DFT results

## Au2Cu3 in I4/mmm
r2SCAN results
calculated band gap: 0.00 eV